{"compound": "CoRu2Al2", "space_group": "Imm2", "method": "RPA@r²SCAN", "formation enthalpy [eV/atom]": -0.16}
{"compound": "titanium iridium nickel silicide Ti₃IrNi₃Si₅", "space_group": "R3m, no. 160", "system": "biaxially strained by -1% in the (0001) plane", "method": "PBEsol", "computed electronic band gap [eV]": 0.00}
{"compound": "Na₂H₁₁PO₈", "space_group": "Pmn2₁, no. 31", "system": "uniaxially strained by +1.5% along [100]", "method": "HSE06+D3(BJ)", "computed E_g (direct) [eV]": 7.210}
{"compound": "sodium tetrafluoroaurate", "space_group": "P4/mmm, no. 123", "method": "SevenNet-0 (machine-learned potential)", "formation enthalpy [eV/atom]": -1.36}
{"compound": "Ga₂Al₂NP₃", "space_group": "Cm, no. 8", "method": "PBEsol", "volume [Å^3/atom]": 17.4}
{"compound": "Sc₃Ga intermetallic", "space_group": "Pm3̄m, no. 221", "method": "optPBE-vdW", "bulk modulus B [GPa]": 64}
{"compound": "MgYRh₂Ga₂ intermetallic", "space_group": "P3̄m1, no. 164", "method": "MACE-MPA-0 (machine-learned potential)", "bulk modulus B [GPa]": 89}
{"compound": "CoAg7", "space_group": "Fm-3m", "method": "PET-OMat-S (machine-learned potential)", "remark": "not the ground state", "volume [Å^3/atom]": 17.1}
{"compound": "Lu₂NO", "space_group": "R3̄m, no. 166", "method": "PBEsol", "formation enthalpy [eV/atom]": -2.50}
{"compound": "CaPt4O8", "space_group": "R-3m", "method": "r²SCAN", "N(E) within ~0.4 eV of E_F [states/eV per atom]": 0.649}
{"compound": "scandium indium gallium carbide Sc₄InGaC₂", "space_group": "R3̄m, no. 166", "method": "PBEsol", "N(E) within ~0.2 eV of E_F [states/eV per atom]": 0.536, "Hill-averaged shear modulus G_H [GPa]": 30.49, "polycrystalline Young's modulus (Hill) [GPa]": 82.17, "second-order elastic constant C11 [GPa]": 181.1, "second-order elastic constant C12 [GPa]": 69.00, "second-order elastic constant C13 [GPa]": 35.50}
{"compound": "VCuCd₂ intermetallic", "space_group": "P4/mmm, no. 123", "method": "r²SCAN", "remark": "not the ground state; doubtful", "volume [Å^3/atom]": 17.3}
{"compound": "magnesium titanium sulfide MgTiS₃", "space_group": "C2/c, no. 15", "method": "r²SCAN", "formation enthalpy [eV/atom]": -1.42}
{"compound": "TaRh₄Al₅ intermetallic", "space_group": "P4/mmm, no. 123", "method": "PET-OMAD-S (machine-learned potential)", "bulk modulus B [GPa]": 184}
{"compound": "HfNi4S4", "space_group": "I-42m", "method": "r²SCAN", "formation enthalpy [eV/atom]": -0.57}
{"compound": "Ba2TiO3F2", "space_group": "P4/nmm", "method": "r²SCAN", "computed E_g (direct) [eV]": 3.347}